Relaxed structures from a DFT study of the etch step (*N)SiF3 + HF(g) → *NH + SiF4(g) (HF breaking the last Si-N back bond, with a neighbouring group of the surface as the proton's relay; once the site has reacted with 2 HF) on β-Si3N4(0001) with 6.0 OH and 6.0 NH per nm²

They can include metastable forms, forms that only their symmetry keeps from distorting, and reference structures, such as a clean host or a free molecule. Many lattices were held, and may come from another functional. Learned potentials proposed many of the starting structures, and made any amorphous part.

A slab (4 F, 38 H, 60 N, 8 O and 45 Si atoms), relaxed in r2SCAN+rVV10 with the first 60 atoms held:
155
Lattice="13.1581 0 0 -6.5791 11.3953 0 0 0 25" pbc="T T F"
H 10.907 0.976 6
H 6.859 1.361 6
H 1.971 1.461 6
H 4.328 4.775 6
H 0.28 5.159 6
H 8.55 5.26 6
H -2.251 8.573 6
H 6.859 8.958 6
H 1.971 9.058 6
H 4.546 1.866 6.36
H -0.657 2.727 6.36
H 9.269 3.005 6.359
H -2.033 5.664 6.36
H 5.922 6.525 6.36
H 2.689 6.803 6.359
H 4.546 9.463 6.36
H -0.657 10.323 6.36
H -3.89 10.602 6.359
N 8.772 0 7.197
Si 10.487 0.212 7.197
Si 7.731 1.379 7.197
Si 1.52 2.207 7.197
N -0.203 2.392 7.197
N 4.609 2.426 7.197
N 8.752 2.779 7.197
N 2.193 3.798 7.197
Si 3.908 4.011 7.197
Si 1.152 5.177 7.197
Si 8.099 6.006 7.197
N -1.97 6.225 7.197
N 6.376 6.191 7.197
N 2.173 6.577 7.197
N -4.386 7.597 7.197
Si -2.672 7.809 7.197
Si 7.731 8.975 7.197
Si 1.52 9.804 7.197
N -0.203 9.989 7.197
N 4.609 10.023 7.197
N -4.406 10.375 7.197
N 4.386 0 8.649
N 10.985 1.02 8.649
N 1.97 1.372 8.649
N 6.783 1.406 8.649
Si 5.059 1.591 8.649
Si -1.152 2.42 8.649
Si 9.251 3.586 8.649
N -2.193 3.799 8.649
N 4.406 4.818 8.649
N 0.203 5.205 8.649
N 8.549 5.171 8.649
Si -1.52 5.389 8.649
Si 5.427 6.218 8.649
Si 2.672 7.384 8.649
N 4.386 7.597 8.649
N -2.173 8.617 8.649
N 1.97 8.969 8.649
N 6.782 9.003 8.649
Si 5.059 9.188 8.649
Si -1.152 10.017 8.649
Si -3.908 11.183 8.649
N 8.772 0.001 10.11
Si 10.489 0.198 10.095
Si 7.738 1.389 10.096
Si 1.501 2.211 10.093
N -0.223 2.406 10.1
N 4.633 2.426 10.1
N 8.761 2.793 10.101
Si 3.909 4 10.105
Si 1.157 5.191 10.109
Si 8.092 6.005 10.098
N -1.952 6.205 10.104
N 6.357 6.17 10.103
N 2.186 6.588 10.093
N -4.382 7.591 10.107
Si -2.662 7.793 10.099
Si 7.746 8.981 10.093
Si 1.503 9.813 10.089
N -0.219 9.991 10.098
N 4.616 10.009 10.097
N -4.377 10.368 10.092
N 2.191 3.802 10.166
N 2.013 1.334 11.444
N 10.98 0.999 11.548
N 6.793 1.396 11.543
N 8.561 5.19 11.541
Si 2.684 7.421 11.532
N -2.155 8.588 11.547
N 1.95 8.977 11.533
N 6.806 9.011 11.539
Si 5.076 1.58 11.555
Si -1.16 2.402 11.566
Si 9.241 3.604 11.567
N 4.364 4.822 11.577
N 0.228 5.217 11.578
Si -1.506 5.378 11.572
Si 5.428 6.211 11.57
Si 5.096 9.192 11.558
Si -1.157 9.994 11.566
Si -3.896 11.172 11.56
N -2.189 3.792 11.673
N 4.4 7.605 11.653
N -2.175 11.385 11.675
H 2.119 1.926 12.259
N 4.539 2.472 12.93
N 8.711 2.729 12.94
N 6.442 6.182 12.941
N 2.206 6.555 12.926
Si 10.452 0.221 12.996
Si 7.721 1.349 13.005
N -0.181 2.336 12.982
Si 3.91 4.038 13.032
Si 8.137 6.023 13.005
N -2.023 6.244 12.97
Si -2.691 7.835 13.019
Si 7.732 8.962 13.015
Si 1.538 9.799 13.002
N -0.162 9.986 12.973
N 4.575 10.052 12.958
N -4.446 10.353 12.951
H 0.247 1.416 13.071
Si 1.126 5.235 13.06
N -4.38 7.61 13.11
N 2.182 11.377 13.113
N 2.219 3.946 13.504
H -2.485 5.621 13.635
H 2.963 6.529 13.603
H 4.142 9.42 13.63
H 4.432 1.86 13.733
H 9.31 2.894 13.742
H 6.053 6.697 13.726
H -0.486 10.673 13.654
H -0.787 2.448 13.791
H -3.875 10.509 13.776
H -0.637 5.908 14.151
O 10.926 1.071 14.33
O 6.768 1.27 14.332
O 8.695 5.237 14.323
H 1.825 8.051 14.29
O -2.217 8.66 14.341
O 6.763 8.905 14.33
H -1.295 8.952 14.274
O 2.07 8.989 14.322
H 6.081 9.592 14.298
O 4.559 4.842 14.373
O 0.167 5.388 14.358
F 2.162 1.421 14.532
H 6.555 2.13 14.731
H 8.078 4.599 14.714
Si 1.848 2.948 14.823
H 5.821 4.288 14.878
H 10.422 0.85 15.121
H 3.985 4.719 15.145
F 6.575 3.809 15.307
F 0.488 3.002 15.596
F 2.931 3.302 15.955

A slab (4 F, 38 H, 60 N, 8 O and 45 Si atoms), relaxed in r2SCAN+rVV10 with the first 60 atoms held:
155
Lattice="13.1581 0 0 -6.5791 11.3953 0 0 0 25" pbc="T T F"
H 10.907 0.976 6
H 6.859 1.361 6
H 1.971 1.461 6
H 4.328 4.775 6
H 0.28 5.159 6
H 8.55 5.26 6
H -2.251 8.573 6
H 6.859 8.958 6
H 1.971 9.058 6
H 4.546 1.866 6.36
H -0.657 2.727 6.36
H 9.269 3.005 6.359
H -2.033 5.664 6.36
H 5.922 6.525 6.36
H 2.689 6.803 6.359
H 4.546 9.463 6.36
H -0.657 10.323 6.36
H -3.89 10.602 6.359
N 8.772 0 7.197
Si 10.487 0.212 7.197
Si 7.731 1.379 7.197
Si 1.52 2.207 7.197
N -0.203 2.392 7.197
N 4.609 2.426 7.197
N 8.752 2.779 7.197
N 2.193 3.798 7.197
Si 3.908 4.011 7.197
Si 1.152 5.177 7.197
Si 8.099 6.006 7.197
N -1.97 6.225 7.197
N 6.376 6.191 7.197
N 2.173 6.577 7.197
N -4.386 7.597 7.197
Si -2.672 7.809 7.197
Si 7.731 8.975 7.197
Si 1.52 9.804 7.197
N -0.203 9.989 7.197
N 4.609 10.023 7.197
N -4.406 10.375 7.197
N 4.386 0 8.649
N 10.985 1.02 8.649
N 1.97 1.372 8.649
N 6.783 1.406 8.649
Si 5.059 1.591 8.649
Si -1.152 2.42 8.649
Si 9.251 3.586 8.649
N -2.193 3.799 8.649
N 4.406 4.818 8.649
N 0.203 5.205 8.649
N 8.549 5.171 8.649
Si -1.52 5.389 8.649
Si 5.427 6.218 8.649
Si 2.672 7.384 8.649
N 4.386 7.597 8.649
N -2.173 8.617 8.649
N 1.97 8.969 8.649
N 6.782 9.003 8.649
Si 5.059 9.188 8.649
Si -1.152 10.017 8.649
Si -3.908 11.183 8.649
N 8.776 0.006 10.111
Si 10.494 0.203 10.099
Si 7.736 1.39 10.1
Si 1.505 2.206 10.094
N -0.216 2.41 10.095
N 4.624 2.421 10.098
N 8.762 2.791 10.1
Si 3.912 4 10.111
Si 1.159 5.192 10.112
Si 8.094 6.005 10.102
N -1.946 6.209 10.102
N 6.359 6.179 10.099
N 2.18 6.592 10.096
N -4.38 7.591 10.107
Si -2.663 7.795 10.099
Si 7.742 8.975 10.094
Si 1.506 9.818 10.089
N -0.216 9.986 10.096
N 4.617 10.013 10.096
N -4.381 10.36 10.084
N 2.191 3.801 10.194
N 2.021 1.316 11.438
N 10.995 1.008 11.549
N 6.785 1.387 11.542
Si 5.07 1.557 11.541
N 8.57 5.196 11.542
Si 2.681 7.437 11.528
N 1.946 8.989 11.539
N 6.803 9.011 11.539
Si -1.154 2.416 11.558
Si 9.24 3.606 11.562
N 4.375 4.823 11.577
N 0.223 5.224 11.589
Si -1.525 5.38 11.569
Si 5.428 6.231 11.564
N 4.391 7.616 11.644
N -2.145 8.575 11.553
Si 5.094 9.203 11.562
Si -1.15 9.983 11.566
Si -3.892 11.147 11.55
N -2.186 3.796 11.655
N -2.175 11.364 11.658
H 2.283 1.902 12.219
N 4.468 2.424 12.905
N 8.725 2.729 12.922
N 6.441 6.214 12.919
N 2.201 6.566 12.922
N 4.568 10.073 12.95
N -4.43 10.325 12.94
Si 10.448 0.244 13.003
Si 7.707 1.377 13.019
H 0.333 1.486 12.988
N -0.128 2.396 12.957
Si 8.123 6.008 13.022
N -2.037 6.23 12.978
Si -2.7 7.829 13.025
Si 7.727 8.947 13.019
Si 1.544 9.822 13.009
N -0.16 9.993 12.98
N 8.756 0.007 13.122
Si 4.104 4.051 13.08
Si 1.064 5.316 13.077
N -4.382 7.597 13.122
H -2.529 5.605 13.622
H 2.935 6.613 13.624
H -0.483 10.695 13.648
H 4.185 9.445 13.655
H 4.637 1.909 13.766
H -0.751 2.419 13.764
H 9.072 3.126 13.788
N 2.26 4.102 13.789
H 6.001 6.562 13.765
H -3.844 10.467 13.757
H -0.706 5.936 14.169
H -1.291 8.974 14.242
O 10.973 1.072 14.326
O 6.74 1.382 14.322
O 8.617 5.181 14.328
O -2.202 8.652 14.339
O 6.769 8.927 14.339
O 2.077 9.023 14.338
H 6.123 9.646 14.333
F 2.052 1.376 14.411
O 4.62 4.78 14.408
O 0.131 5.466 14.386
H 1.74 8.122 14.408
H 2.63 4.75 14.514
H 6.662 2.292 14.746
H 7.897 4.617 14.742
H 5.532 4.408 14.792
Si 1.796 2.834 14.933
H 10.354 1.08 15.062
F 6.672 3.773 15.178
F 0.397 2.94 15.616
F 2.843 3.034 16.091

A slab (4 F, 38 H, 60 N, 8 O and 45 Si atoms), relaxed in r2SCAN+rVV10 with the first 60 atoms held:
155
Lattice="13.1581 0 0 -6.5791 11.3953 0 0 0 25" pbc="T T F"
H 10.907 0.976 6
H 6.859 1.361 6
H 1.971 1.461 6
H 4.328 4.775 6
H 0.28 5.159 6
H 8.55 5.26 6
H -2.251 8.573 6
H 6.859 8.958 6
H 1.971 9.058 6
H 4.546 1.866 6.36
H -0.657 2.727 6.36
H 9.269 3.005 6.359
H -2.033 5.664 6.36
H 5.922 6.525 6.36
H 2.689 6.803 6.359
H 4.546 9.463 6.36
H -0.657 10.323 6.36
H -3.89 10.602 6.359
N 8.772 0 7.197
Si 10.487 0.212 7.197
Si 7.731 1.379 7.197
Si 1.52 2.207 7.197
N -0.203 2.392 7.197
N 4.609 2.426 7.197
N 8.752 2.779 7.197
N 2.193 3.798 7.197
Si 3.908 4.011 7.197
Si 1.152 5.177 7.197
Si 8.099 6.006 7.197
N -1.97 6.225 7.197
N 6.376 6.191 7.197
N 2.173 6.577 7.197
N -4.386 7.597 7.197
Si -2.672 7.809 7.197
Si 7.731 8.975 7.197
Si 1.52 9.804 7.197
N -0.203 9.989 7.197
N 4.609 10.023 7.197
N -4.406 10.375 7.197
N 4.386 0 8.649
N 10.985 1.02 8.649
N 1.97 1.372 8.649
N 6.783 1.406 8.649
Si 5.059 1.591 8.649
Si -1.152 2.42 8.649
Si 9.251 3.586 8.649
N -2.193 3.799 8.649
N 4.406 4.818 8.649
N 0.203 5.205 8.649
N 8.549 5.171 8.649
Si -1.52 5.389 8.649
Si 5.427 6.218 8.649
Si 2.672 7.384 8.649
N 4.386 7.597 8.649
N -2.173 8.617 8.649
N 1.97 8.969 8.649
N 6.782 9.003 8.649
Si 5.059 9.188 8.649
Si -1.152 10.017 8.649
Si -3.908 11.183 8.649
N 8.774 0.01 10.122
Si 10.497 0.203 10.101
Si 7.737 1.396 10.096
Si 1.503 2.208 10.098
N -0.22 2.413 10.094
N 4.629 2.42 10.093
N 8.762 2.794 10.098
Si 3.919 3.998 10.121
Si 1.159 5.187 10.106
Si 8.087 6.004 10.096
N -1.947 6.208 10.101
N 6.356 6.184 10.097
N 2.179 6.59 10.093
N 8.776 7.587 10.115
Si -2.663 7.793 10.1
Si 7.742 8.975 10.095
Si 1.507 9.818 10.09
N -0.215 9.992 10.096
N 4.616 10.01 10.1
N -4.374 10.353 10.083
N 2.198 3.804 10.191
N 2.004 1.314 11.437
N 6.787 1.432 11.546
Si 5.061 1.554 11.535
N 8.549 5.184 11.538
Si 2.66 7.423 11.536
N 1.95 8.991 11.539
N 6.802 9.006 11.542
N 11.002 1.004 11.556
Si -1.149 2.42 11.567
Si 9.243 3.609 11.557
N 4.414 4.803 11.603
N 0.226 5.202 11.57
Si -1.514 5.379 11.566
Si 5.428 6.233 11.565
N -2.148 8.578 11.55
Si 5.091 9.189 11.564
Si -1.154 9.982 11.563
Si -3.904 11.153 11.551
N 10.962 3.797 11.654
N 4.375 7.606 11.652
N -2.179 11.364 11.652
H 1.992 1.827 12.309
N 4.48 2.39 12.924
N -0.142 2.52 12.948
N 6.455 6.253 12.905
N 2.148 6.543 12.915
N -4.442 10.336 12.941
Si 10.471 0.226 13.003
Si 7.719 1.363 13.007
N 8.743 2.737 12.959
Si 8.128 6.029 13.003
N -2.025 6.237 12.969
Si -2.684 7.833 13.029
Si 7.729 8.951 13.026
Si 1.542 9.819 13.007
N -0.157 9.997 12.971
N 4.568 10.051 12.963
N 8.769 0.006 13.137
Si 4.08 4.019 13.091
Si 1.085 5.199 13.063
N -4.371 7.602 13.141
H 0.312 1.658 13.23
H 3.958 1.77 13.539
H 9.512 2.67 13.626
H -2.521 5.617 13.613
H 2.866 6.622 13.63
H 4.159 9.417 13.648
H -0.477 10.702 13.637
H -0.661 2.836 13.762
N 2.37 4.096 13.799
H 6.018 6.554 13.768
H -3.924 10.553 13.787
H -0.676 5.83 14.16
O 10.969 1.128 14.286
O 6.743 1.307 14.316
F 2.16 1.585 14.263
H 5.975 1.897 14.262
H 8.386 4.255 14.253
O 8.63 5.193 14.313
O -2.193 8.654 14.344
O 6.775 8.929 14.348
H -1.28 8.971 14.261
O 2.075 9.019 14.335
H 6.125 9.644 14.335
O 4.819 4.76 14.356
O 0.115 5.285 14.354
H 1.713 8.129 14.425
H 2.596 4.851 14.467
H 10.628 0.859 15.145
H 4.688 4.331 15.213
Si 2.104 2.921 15.269
F 0.696 2.436 15.842
F 3.579 2.513 15.822
F 2.11 4.269 16.219

A slab (4 F, 38 H, 60 N, 8 O and 45 Si atoms), relaxed in r2SCAN+rVV10 with the first 60 atoms held:
155
Lattice="13.1581 0 0 -6.5791 11.3953 0 0 0 25" pbc="T T F"
H 10.907 0.976 6
H 6.859 1.361 6
H 1.971 1.461 6
H 4.328 4.775 6
H 0.28 5.159 6
H 8.55 5.26 6
H -2.251 8.573 6
H 6.859 8.958 6
H 1.971 9.058 6
H 4.546 1.866 6.36
H -0.657 2.727 6.36
H 9.269 3.005 6.359
H -2.033 5.664 6.36
H 5.922 6.525 6.36
H 2.689 6.803 6.359
H 4.546 9.463 6.36
H -0.657 10.323 6.36
H -3.89 10.602 6.359
N 8.772 0 7.197
Si 10.487 0.212 7.197
Si 7.731 1.379 7.197
Si 1.52 2.207 7.197
N -0.203 2.392 7.197
N 4.609 2.426 7.197
N 8.752 2.779 7.197
N 2.193 3.798 7.197
Si 3.908 4.011 7.197
Si 1.152 5.177 7.197
Si 8.099 6.006 7.197
N -1.97 6.225 7.197
N 6.376 6.191 7.197
N 2.173 6.577 7.197
N -4.386 7.597 7.197
Si -2.672 7.809 7.197
Si 7.731 8.975 7.197
Si 1.52 9.804 7.197
N -0.203 9.989 7.197
N 4.609 10.023 7.197
N -4.406 10.375 7.197
N 4.386 0 8.649
N 10.985 1.02 8.649
N 1.97 1.372 8.649
N 6.783 1.406 8.649
Si 5.059 1.591 8.649
Si -1.152 2.42 8.649
Si 9.251 3.586 8.649
N -2.193 3.799 8.649
N 4.406 4.818 8.649
N 0.203 5.205 8.649
N 8.549 5.171 8.649
Si -1.52 5.389 8.649
Si 5.427 6.218 8.649
Si 2.672 7.384 8.649
N 4.386 7.597 8.649
N -2.173 8.617 8.649
N 1.97 8.969 8.649
N 6.782 9.003 8.649
Si 5.059 9.188 8.649
Si -1.152 10.017 8.649
Si -3.908 11.183 8.649
N 8.769 0.008 10.123
Si 10.491 0.199 10.097
Si 7.738 1.4 10.098
Si 1.503 2.213 10.087
N -0.222 2.398 10.1
N 4.625 2.42 10.096
N 8.77 2.794 10.102
Si 3.909 4.002 10.106
Si 1.156 5.194 10.114
Si 8.089 6.003 10.097
N -1.96 6.206 10.1
N 6.361 6.183 10.1
N 2.184 6.594 10.1
N 8.774 7.589 10.116
Si -2.665 7.792 10.098
Si 7.741 8.975 10.097
Si 1.505 9.814 10.092
N -0.218 9.993 10.098
N 4.615 10.009 10.1
N -4.376 10.356 10.086
N 2.188 3.801 10.15
N 2.019 1.311 11.427
N 6.79 1.443 11.549
N 8.565 5.188 11.54
Si 2.677 7.422 11.547
N -2.158 8.588 11.548
N 1.951 8.988 11.543
N 6.805 9.022 11.548
Si -3.89 11.149 11.549
N 10.985 0.998 11.556
Si 5.064 1.58 11.552
Si -1.148 2.4 11.571
Si 9.261 3.613 11.559
N 4.391 4.804 11.567
N 0.223 5.251 11.576
Si -1.501 5.391 11.571
Si 5.424 6.201 11.566
N 4.393 7.599 11.646
Si 5.091 9.182 11.56
Si -1.154 9.989 11.564
N -2.172 3.794 11.677
N -2.172 11.378 11.674
H 2.217 1.903 12.218
N 6.444 6.185 12.92
Si 10.459 0.216 13.001
Si 7.725 1.373 13.005
N -0.141 2.344 12.965
N 4.492 2.436 12.951
N 8.761 2.738 12.959
Si 3.877 4.04 13.032
Si 8.125 6.025 13.006
N -2.03 6.247 12.968
N 2.189 6.597 12.973
Si -2.694 7.833 13.022
Si 7.723 8.962 13.031
Si 1.539 9.814 13.012
N -0.16 10.001 12.971
N 4.562 10.044 12.962
N -4.434 10.354 12.962
H 0.221 1.411 13.148
Si 1.123 5.251 13.068
N -4.383 7.609 13.143
N 8.758 0.007 13.151
H 1.642 3.092 13.287
N 2.195 3.947 13.336
H 4.048 1.797 13.605
H 9.531 2.669 13.623
H -2.506 5.624 13.622
H 2.988 6.485 13.596
H 4.121 9.409 13.629
H -0.479 10.709 13.633
H -3.787 10.421 13.744
H -0.628 2.652 13.799
H 5.976 6.401 13.793
H 6.012 1.999 14.207
H -0.638 5.87 14.197
H 1.904 8.044 14.218
O 10.948 1.085 14.322
O 6.737 1.358 14.311
H 8.409 4.258 14.256
O 4.467 4.911 14.307
O 8.645 5.198 14.32
O -2.209 8.675 14.332
O 6.762 8.946 14.348
H -1.287 8.969 14.25
O 2.068 9 14.327
H 6.056 9.606 14.279
O 0.141 5.306 14.363
H 10.478 0.839 15.126
H 3.932 4.79 15.1
F 2.561 1.653 15.314
F 0.359 2.751 16.017
Si 1.859 2.562 16.385
F 2.613 3.931 16.483
F 1.962 1.851 17.77

A slab (4 F, 38 H, 60 N, 8 O and 45 Si atoms), relaxed in r2SCAN+rVV10 with the first 60 atoms held:
155
Lattice="13.1581 0 0 -6.5791 11.3953 0 0 0 25" pbc="T T F"
H 10.907 0.976 6
H 6.859 1.361 6
H 1.971 1.461 6
H 4.328 4.775 6
H 0.28 5.159 6
H 8.55 5.26 6
H -2.251 8.573 6
H 6.859 8.958 6
H 1.971 9.058 6
H 4.546 1.866 6.36
H -0.657 2.727 6.36
H 9.269 3.005 6.359
H -2.033 5.664 6.36
H 5.922 6.525 6.36
H 2.689 6.803 6.359
H 4.546 9.463 6.36
H -0.657 10.323 6.36
H -3.89 10.602 6.359
N 8.772 0 7.197
Si 10.487 0.212 7.197
Si 7.731 1.379 7.197
Si 1.52 2.207 7.197
N -0.203 2.392 7.197
N 4.609 2.426 7.197
N 8.752 2.779 7.197
N 2.193 3.798 7.197
Si 3.908 4.011 7.197
Si 1.152 5.177 7.197
Si 8.099 6.006 7.197
N -1.97 6.225 7.197
N 6.376 6.191 7.197
N 2.173 6.577 7.197
N -4.386 7.597 7.197
Si -2.672 7.809 7.197
Si 7.731 8.975 7.197
Si 1.52 9.804 7.197
N -0.203 9.989 7.197
N 4.609 10.023 7.197
N -4.406 10.375 7.197
N 4.386 0 8.649
N 10.985 1.02 8.649
N 1.97 1.372 8.649
N 6.783 1.406 8.649
Si 5.059 1.591 8.649
Si -1.152 2.42 8.649
Si 9.251 3.586 8.649
N -2.193 3.799 8.649
N 4.406 4.818 8.649
N 0.203 5.205 8.649
N 8.549 5.171 8.649
Si -1.52 5.389 8.649
Si 5.427 6.218 8.649
Si 2.672 7.384 8.649
N 4.386 7.597 8.649
N -2.173 8.617 8.649
N 1.97 8.969 8.649
N 6.782 9.003 8.649
Si 5.059 9.188 8.649
Si -1.152 10.017 8.649
Si -3.908 11.183 8.649
N 8.772 0 10.107
Si 10.488 0.203 10.095
Si 7.738 1.388 10.097
Si 1.5 2.212 10.095
N -0.225 2.408 10.1
N 4.634 2.422 10.099
N 8.758 2.794 10.102
Si 3.915 3.997 10.106
Si 1.157 5.188 10.115
Si 8.092 6.005 10.099
N -1.948 6.203 10.108
N 6.361 6.189 10.096
N 2.184 6.589 10.094
N -4.379 7.588 10.112
Si -2.658 7.791 10.1
Si 7.748 8.979 10.09
Si 1.503 9.811 10.09
N -0.22 9.984 10.098
N 4.618 10.015 10.094
N -4.378 10.366 10.092
N 2.196 3.802 10.17
N 2.01 1.333 11.445
N 10.982 1.002 11.548
N 6.795 1.39 11.543
Si 5.408 6.234 11.538
Si 2.671 7.418 11.539
N 1.945 8.977 11.536
N 6.805 9.009 11.538
Si 5.076 1.573 11.553
Si -1.163 2.41 11.569
Si 9.233 3.6 11.572
N 4.395 4.82 11.568
N 0.238 5.209 11.589
N 8.52 5.179 11.557
Si -1.496 5.375 11.577
N 4.389 7.62 11.64
N -2.157 8.582 11.551
Si 5.092 9.204 11.553
Si -1.156 9.988 11.568
Si -3.892 11.175 11.555
N 10.958 3.797 11.668
N -2.173 11.376 11.665
H 2.138 1.926 12.256
N 4.536 2.454 12.918
N 8.706 2.726 12.948
N 2.212 6.542 12.932
N -4.434 10.351 12.948
Si 10.455 0.228 12.998
Si 7.716 1.343 13.01
N -0.183 2.399 12.973
Si 8.116 6.024 13.016
N -2.036 6.238 12.969
N 6.4 6.266 12.964
Si -2.698 7.828 13.021
Si 7.74 8.977 13.007
Si 1.537 9.799 13.006
N -0.164 9.98 12.979
N 4.577 10.055 12.961
H 0.276 1.503 13.115
Si 3.96 4.043 13.052
Si 1.148 5.204 13.081
N 8.765 7.604 13.119
N 2.186 11.375 13.112
N 2.28 3.953 13.543
H 6.161 7.074 13.548
H -2.468 5.612 13.648
H 2.961 6.516 13.62
H 4.116 9.422 13.617
H 4.505 1.868 13.746
H 9.33 2.86 13.738
H -0.487 10.671 13.657
H -0.748 2.576 13.798
H -3.875 10.524 13.778
H 5.478 5.383 13.879
H -0.615 5.913 14.149
O 10.932 1.085 14.324
O 6.757 1.243 14.327
O 4.717 4.843 14.292
H 1.84 8.053 14.307
O -2.231 8.653 14.344
H -1.309 8.949 14.282
O 6.745 8.898 14.305
O 2.083 8.992 14.322
H 6.047 9.573 14.251
O 8.595 5.225 14.352
O 0.163 5.361 14.358
F 2.101 1.384 14.467
H 7.994 4.563 14.725
H 6.566 2.074 14.8
Si 2.008 2.92 14.86
H 10.459 0.845 15.128
H 5.647 4.079 15.132
F 6.447 3.631 15.518
F 0.689 3.075 15.688
F 3.214 3.072 15.876

A slab (4 F, 38 H, 60 N, 8 O and 45 Si atoms), relaxed in r2SCAN+rVV10 with the first 60 atoms held:
155
Lattice="13.1581 0 0 -6.5791 11.3953 0 0 0 25" pbc="T T F"
H 10.907 0.976 6
H 6.859 1.361 6
H 1.971 1.461 6
H 4.328 4.775 6
H 0.28 5.159 6
H 8.55 5.26 6
H -2.251 8.573 6
H 6.859 8.958 6
H 1.971 9.058 6
H 4.546 1.866 6.36
H -0.657 2.727 6.36
H 9.269 3.005 6.359
H -2.033 5.664 6.36
H 5.922 6.525 6.36
H 2.689 6.803 6.359
H 4.546 9.463 6.36
H -0.657 10.323 6.36
H -3.89 10.602 6.359
N 8.772 0 7.197
Si 10.487 0.212 7.197
Si 7.731 1.379 7.197
Si 1.52 2.207 7.197
N -0.203 2.392 7.197
N 4.609 2.426 7.197
N 8.752 2.779 7.197
N 2.193 3.798 7.197
Si 3.908 4.011 7.197
Si 1.152 5.177 7.197
Si 8.099 6.006 7.197
N -1.97 6.225 7.197
N 6.376 6.191 7.197
N 2.173 6.577 7.197
N -4.386 7.597 7.197
Si -2.672 7.809 7.197
Si 7.731 8.975 7.197
Si 1.52 9.804 7.197
N -0.203 9.989 7.197
N 4.609 10.023 7.197
N -4.406 10.375 7.197
N 4.386 0 8.649
N 10.985 1.02 8.649
N 1.97 1.372 8.649
N 6.783 1.406 8.649
Si 5.059 1.591 8.649
Si -1.152 2.42 8.649
Si 9.251 3.586 8.649
N -2.193 3.799 8.649
N 4.406 4.818 8.649
N 0.203 5.205 8.649
N 8.549 5.171 8.649
Si -1.52 5.389 8.649
Si 5.427 6.218 8.649
Si 2.672 7.384 8.649
N 4.386 7.597 8.649
N -2.173 8.617 8.649
N 1.97 8.969 8.649
N 6.782 9.003 8.649
Si 5.059 9.188 8.649
Si -1.152 10.017 8.649
Si -3.908 11.183 8.649
N 8.77 0.008 10.104
Si 10.489 0.2 10.094
Si 7.736 1.394 10.095
Si 1.503 2.21 10.098
N -0.221 2.402 10.093
N 4.627 2.415 10.094
N 8.76 2.794 10.096
Si 3.919 3.995 10.112
Si 1.162 5.191 10.108
Si 8.081 6.006 10.094
N -1.953 6.207 10.105
N 6.354 6.185 10.102
N 2.181 6.595 10.097
N 8.774 7.589 10.114
Si -2.664 7.795 10.103
Si 7.745 8.982 10.095
Si 1.509 9.815 10.092
N -0.217 9.98 10.101
N 4.622 10.014 10.098
N -4.376 10.367 10.095
N 2.196 3.802 10.177
N 10.985 1.001 11.544
N 2.011 1.33 11.457
N 6.792 1.433 11.543
Si 5.069 1.568 11.549
N 8.526 5.177 11.544
Si 2.671 7.428 11.546
N 1.982 9.004 11.535
N 6.812 9.024 11.548
Si -1.16 2.405 11.557
Si 9.239 3.604 11.555
N 4.399 4.803 11.577
N 0.23 5.203 11.574
Si -1.501 5.367 11.557
Si 5.409 6.218 11.564
N -2.157 8.574 11.564
Si 5.093 9.197 11.562
Si -1.139 9.974 11.58
Si -3.885 11.169 11.56
N 10.959 3.793 11.651
N 4.393 7.613 11.65
N -2.165 11.365 11.671
H 2.134 1.941 12.259
N 4.502 2.433 12.919
N -0.18 2.456 12.941
N 2.173 6.549 12.91
Si 10.467 0.228 12.996
Si 7.717 1.356 13.004
N 8.741 2.742 12.965
Si 1.163 5.192 13.039
Si 8.12 6.033 12.999
N -2.016 6.205 12.991
N 6.423 6.243 12.955
Si -2.672 7.815 13.038
Si 7.748 8.973 13.018
Si 1.56 9.81 13.015
N -0.132 9.952 12.964
N 4.581 10.056 12.969
N -4.416 10.359 12.974
N 8.771 0.012 13.108
H 0.354 1.619 13.138
Si 3.959 4.048 13.077
N -4.373 7.604 13.124
H 4.133 1.81 13.631
H 9.526 2.641 13.609
N 2.271 3.961 13.585
H -2.592 5.592 13.576
H 6.116 6.954 13.622
H 4.135 9.424 13.636
H 2.811 6.666 13.692
H -0.542 10.463 13.741
H -0.693 2.686 13.783
H -3.779 10.442 13.762
H -0.752 5.726 13.956
H 8.459 4.233 14.187
H 5.513 5.141 14.191
O 10.938 1.118 14.304
O 6.766 1.321 14.332
H 6.071 1.993 14.337
O 8.64 5.185 14.298
O 0.119 5.367 14.318
O 6.766 8.9 14.323
O 2.165 9.053 14.326
H 6.072 9.576 14.282
O 4.615 4.805 14.363
O -2.228 8.621 14.379
H -1.333 8.471 14.712
H 1.583 8.418 14.783
H 10.507 0.855 15.125
Si 2.078 3.443 15.193
H 0.324 6.605 15.152
F 3.2 2.365 15.505
F 0.725 2.71 15.524
F 0.319 7.511 15.534
F 2.215 4.594 16.255
